Formula & System & Method & Remark & Result \\
\hline
Si(100)-(2×1):H with H–Si–Si–H dimers & surface Si atom (bonded to 3 Si, and to Al of the adsorbate; level with the adsorbate-free surface's top heavy atom) beside the adsorbed product of the step Si-H* + AlMe3 → Si-AlMe2* + CH4, coverage 0.85 per nm² & PBEsol ΔSCF on r2SCAN+rVV10 geometries & its lab check passed, but had no case like this; the product may have lower forms & Si 2p3/2 core-level binding energy (CLBE, from the surface's pre-adsorption vacuum level, aligned to one measured peak) 103.81 eV; Si 2p3/2 core-level shift with respect to the substrate line -0.18 eV \\
clean C54 TiSi₂(001) surface & Si atom (bonded to 2 H and 2 I) of intact adsorbed SiH2I2, coverage 0.64 per nm² & RPBE ΔSCF on r2SCAN+rVV10 geometries & its lab check passed, but had no case like this; the thin slab distorts; the surface is metastable, as it has a lower form; at best metastable, as a reacted form is lower & binding energy E_b of the silicon 2p3/2 level with respect to the Fermi energy after calibration to one experimental line 101.02 eV; Si 2p3/2 core-level shift with respect to the substrate line 1.94 eV \\
NiSi(010) (clean surface, Pnma indexing, b = shortest axis) & surface Si atom (bonded to 4 Ni and Si, and to C of the adsorbate; 0.2 Å above the adsorbate-free surface's top heavy atom; one of 2 alike) beside reacted AlMe3 (split into C2H6Al (on Ni and Si) and CH3 (on Si)), coverage 0.89 per nm² & PBEsol ΔSCF on r2SCAN+rVV10 geometries & its lab check passed, but had no case like this; the thin slab distorts; the surface is metastable, as it has a lower form; other products may be lower & binding energy E_b of the silicon 2p3/2 level with respect to the Fermi energy after calibration to one experimental line 99.45 eV; Si 2p3/2 core-level shift with respect to the substrate line -0.32 eV \\
Co(0001) (clean surface) & Si atom (in Cl2Si; bonded to 2 Cl, and to 3 Co of the surface) of reacted SiHCl3 (split into Cl2Si (on Co), H (on Co) and Cl (on Co)), coverage 1.19 per nm² & RPBE ΔSCF on r2SCAN+rVV10 geometries & its lab check passed, but had no case like this; other products may be lower & binding energy E_b of the silicon 2p3/2 level with respect to the Fermi energy after calibration to one experimental line 100.36 eV \\
OH-terminated amorphous SiO₂ (4.1 OH nm⁻²) & Si atom (in C3H9O3Si; bonded to 3 O, and to O of the surface) of the adsorbed product of the step O-H* + SiPh(OMe)3 → O-Si(OMe)3* + C6H6, coverage 0.69 per nm² & HSE06 ΔSCF on r2SCAN+rVV10 geometries & its lab check passed, but had no case like this; one small patch, and a learned potential made the glass; the surface is metastable, as it has a lower form; the product may have lower forms & Si 2p3/2 core-level binding energy (CLBE, from the surface's pre-adsorption vacuum level, aligned to one measured peak) 108.30 eV; Si 2p3/2 core-level shift with respect to the substrate line -0.61 eV \\
clean CoSi₂(111) surface with Si–Co–Si trilayer termination & surface Si atom (bonded to 3 Co and 3 Si, and to F of the adsorbate; level with the adsorbate-free surface's top heavy atom) beside reacted SF6 (split into F3S (on Co) and 3 × F (on Si)), coverage 0.91 per nm² & RPBE ΔSCF on r2SCAN+rVV10 geometries & its lab check passed, but had no case like this; other products may be lower & binding energy E_b of the silicon 2p3/2 level with respect to the Fermi energy after calibration to one experimental line 100.22 eV; Si 2p3/2 core-level shift with respect to the substrate line 0.73 eV \\
amorphous Si3N4 with 4.3 NH2 and 4.3 NH per nm² & surface Si atom (bonded to 3 N, and to O of the adsorbate; 2.3 Å below the adsorbate-free surface's top heavy atom) beside reacted benzaldehyde (inserted into a surface Si-N bond), coverage 0.86 per nm² & PBEsol ΔSCF on r2SCAN+rVV10 geometries & its lab check passed, but had no case like this; one small patch, and a learned potential made the glass; the surface is metastable, as it has a lower form; other products may be lower & Si 2p3/2 core-level binding energy (CLBE, from the surface's pre-adsorption vacuum level, aligned to one measured peak) 105.30 eV; Si 2p3/2 core-level shift with respect to the substrate line 0.19 eV \\
bare monoclinic HfO2(-111) & Si atom (bonded to N and 3 C; one of 2 alike) of intact adsorbed SiMe3(NHSiMe3), coverage 0.76 per nm² & r2SCAN ΔSCF on r2SCAN+rVV10 geometries & its lab check passed, but had no case like this; at best metastable, as a reacted form is lower & Si 2p3/2 core-level binding energy (CLBE, from the surface's pre-adsorption vacuum level, aligned to one measured peak) 106.38 eV \\
clean RuAl(110) & Si atom (bonded to 4 Cl) of intact adsorbed SiCl4, coverage 1.00 per nm² & r2SCAN ΔSCF on r2SCAN+rVV10 geometries & its lab check passed, but had no case like this; at best metastable, as a reacted form is lower & binding energy E_b of the silicon 2p3/2 level with respect to the Fermi energy after calibration to one experimental line 103.48 eV \\